When intermetallic Nb₈Ni (space group I4/mmm) is calculated with DFT-PBEsol, the atomic volume is 17 A^3/atom. We ran DFT-PBEsol on the Li_Ag defect in intermetallic Au₃Ag (space group Cmmm) (1/8 substitution) and found that its energy of substitution is -1.1 eV. We ran DFT-r2SCAN on the (010) surface of vanadium titanium oxide (V₂TiO₅) (space group Cmcm) (film thickness 9.6 Å) and found that its magnetic moment per atom is 0.5 μ_B/atom. When ordered Al₀.₇₅Ga₀.₂₅As (space group P-43m) is calculated with DFT (LDA), the atomic volume is 22 A^3/atom. We ran DFT (LDA) on the Se_O defect (site 1 of 3) in a sheet of AsO₂ (1/16 substitution) and found that its calculated largest gap near E_F is 2.980 eV and its calculated HOMO-LUMO energy gap ΔE_HL is 2.980 eV. We ran HISS+SOC on Cs₂SnCl₃Br (space group I4mm) and found that its calculated E_g^dir is 2.195 eV. When the (100) surface of GaAl4AsSb4 (space group Imm2) (4.3 Å film) is calculated with DFT-r2SCAN, the calculated VBM–CBM gap is 1.8 eV. When the Zr_Hf defect (site 1 of 3) in scandium hafnium carbide (ScHf₅C₆) (space group C2/m) (1/20 substitution) is calculated with DFT-HSE06, the density of states within about 0.4 eV of the Fermi energy is 0.192 states/eV per atom.